DFT results

formula, symmetry, functional, result
tetragonal ScNiBC, P4/nmm, r²SCAN, unscreened Drude plasma frequency ħω_p 2.88 eV; minimum Drude plasma frequency over polarization directions 2.59 eV; lowest plasmon energy ħω_pl 12.26 eV; solar-weighted absorptance of an optically thick sample 49 %; luminous transmittance T_lum for a 10 nm thin film 25 %; spectral extent of optical hyperbolicity 0.00 eV
cubic Pd4SnSe8, F-43m, r²SCAN, unscreened Drude plasma frequency ħω_p 2.69 eV; lowest plasmon energy ħω_pl 17.88 eV; solar-weighted absorptance of an optically thick sample 51 %; luminous transmittance T_lum for a 10 nm thin film 31 %; mean interband ε″ (800–2500 nm) 26